Calculated properties

## 4H-silicon carbide, copper incorporated on the silicon sublattice, Si(h) site, total magnetization 2 μ_B (q = -1) and 1 μ_B (q = -2)
DD-r2SCAN + one-dimensional multiphonon theory with HSE06 coupling results
remark: from an extrapolated curve; other routes probably dominate; such values missed their lab check badly, and real capture can be far faster
electron-capture cross section of the -1 charge state at 300 K, direct multiphonon process: 8.5e-24 cm²

## baddeleyite-type hafnium dioxide, oxygen vacancy, 4-coordinate O site, mean O–Hf bond length 2.20 Å, spin-only moments 1 μB (charge -1) and 2 μB (charge -2)
HSE06 + one-dimensional multiphonon theory results
remark: the spin is unsure; from an extrapolated curve; such values missed their lab check badly, and real capture can be far faster
electron-capture cross section of the -1 charge state at 300 K, direct multiphonon process: 4.8e-18 cm²
electron-capture cross section of the -1 charge state at 150 K, direct multiphonon process: 1e-19 cm²
electron-capture cross section of the -1 charge state at 450 K, direct multiphonon process: 2.8e-17 cm²
electron trapping coefficient at 300 K via direct multiphonon emission, trap charge state -1 prior to capture: 4.5e-11 cm³/s
activation energy of the electron capture cross-section near 300 K, charge state -1: 0.13 eV

## wurtzite gallium(III) nitride [P6_3mc], hydrogen interstitial adjacent to arsenic incorporated on the nitrogen sublattice, net spin moment: 1 μB for charge 0, 0 μB for charge -1, metastable defect configuration for charge 0
DD-r2SCAN + one-dimensional multiphonon theory with HSE06 coupling results
remark: one charge is never the lowest (negative U); such values missed their lab check badly, and real capture can be far faster
electron-capture cross section of the 0 charge state at 300 K, direct multiphonon process: 6.9e-16 cm²

## β-silicon nitride [P6_3/m], nitrogen vacancy adjacent to magnesium incorporated on the silicon sublattice, 3-coordinate N site, mean N–Si bond length 1.73 Å, spin-only moments 1 μB (charge 0) and 0 μB (charge -1)
HSE06 + one-dimensional multiphonon theory results
remark: one charge is never the lowest (negative U); the carrier changes its orbital on the way; from an extrapolated curve; near or past the s-wave limit, so it only shows fast capture; such values missed their lab check badly, and real capture can be far faster
direct nonradiative multiphonon hole capture cross section at T = 300 K, initial charge state -1: 4.2e-14 cm²
direct nonradiative multiphonon hole capture cross section at T = 150 K, initial charge state -1: 7.7e-14 cm²
direct nonradiative multiphonon hole capture cross section at T = 450 K, initial charge state -1: 2.9e-14 cm²
direct multiphonon rate coefficient for hole capture at T = 300 K into the defect with initial charge q = -1: 4.8e-07 cm³/s
thermal activation energy of σ_p near 300 K, hole capture by the defect in charge state -1: -0.02 eV